Crystal; System; Method; Remark; Result
amorphous HfO2 film surface with an areal OH density of 6.7/nm²; tricarbonyl(cycloheptatriene)molybdenum adsorbed, at a gas pressure of 10 Pa, in a 1.19 nm² simulation cell; transition-state theory on r²SCAN+rVV10; "not checked against measurements; one patch of a glass that a learned potential made"; log10 of the equilibrium fractional coverage by the intact molecule, ignoring reactions (250 °C) -3.6
clean Ru(0001); "H2O adsorbed on a full inhibitor layer of methanethiol (bound by MeSH → CH3S* + ½ H2; 6.3 per nm²), at a gas pressure of 10 Pa, in a 1.57 nm² simulation cell"; transition-state theory on r²SCAN+rVV10; this method missed its lab check on layers' densities and losses; log10 of the equilibrium fractional coverage by the intact molecule, ignoring reactions (250 °C) -5.4
dried amorphous SiO2 surface exposing strained Si sites (free OH density 1.4 nm⁻²); "H2 adsorbed on a full inhibitor layer of aniline (bound by aniline → C6H6N* + H*; 1.4 per nm²), at a gas pressure of 10 Pa, in a 1.45 nm² simulation cell"; transition-state theory on ωB97M-V//r²SCAN+rVV10; "r2SCAN+rVV10 missed its lab check on layers' densities and losses; one patch of a glass that a learned potential made; the slab has a lower form"; log10 of the equilibrium fractional coverage by the intact molecule, ignoring reactions (250 °C) -8.0
pristine (100) surface of TiN; "tricarbonyl(trimethylenemethane)ruthenium adsorbed on a full inhibitor layer of 1,2-ethanedithiol (bound by ethanedithiol → C2H5S2* + ½ H2; 3.4 per nm²), less one molecule per cell,, at a gas pressure of 10 Pa, in a 1.78 nm² simulation cell"; transition-state theory on optB88-vdW//r²SCAN+rVV10; "not checked against measurements; the reference layer relaxed to a lower form; with estimated vibrations"; log10 of the equilibrium fractional coverage by the intact molecule, ignoring reactions (250 °C) -5.4
bare Cu(111); "dicarbonyl(cyclopentadienyl)cobalt adsorbed on a full inhibitor layer of acetylacetone (enol) (bound by Hacac → C5H7O2* + ½ H2; 2.7 per nm²), 1.48 nm² cell, gas at 10 Pa"; transition-state theory on r²SCAN+rVV10; "not checked against measurements; the inhibitors move aside, over an unknown barrier; with estimated vibrations"; log10 of the equilibrium fractional coverage by the intact molecule, ignoring reactions (250 °C) -6.3
clean W(110); "MoO2Br2 adsorbed on a full inhibitor layer of aniline (bound by aniline → C6H6N* + ½ H2; 2.7 per nm²), less one molecule per cell,, at a gas pressure of 10 Pa, in a 1.48 nm² simulation cell"; transition-state theory on r²SCAN+rVV10; "not checked against measurements; with estimated vibrations"; log10 of the equilibrium fractional coverage by the intact molecule, ignoring reactions (400 °C) 0.0